Simulation summary

With r2SCAN, we obtain for strontium trisulfide in Pc a bulk modulus of 35 GPa.
With r2SCAN+rVV10, we obtain for chalcopyrite magnesium silicon arsenide in I-42d a bulk modulus of 67 GPa.
Calculations on Sc2CuAl3 in R-3m with r2SCAN yield a bulk modulus of 101 GPa.
Calculations on discandium carbide in P-3m1 with r2SCAN yield a bulk modulus of 82 GPa.
With r2SCAN, we obtain for magnesium zirconate in R-3 a bulk modulus of 156 GPa.
With r2SCAN, we obtain for Y3TaO7 in C222_1 a bulk modulus of 148 GPa.
With r2SCAN, we obtain for Gd2Mo3O12 in P-421m a bulk modulus of 62 GPa.
Calculations on Mg2Sn2Sb3N in C2 with r2SCAN yield a bulk modulus of 50 GPa.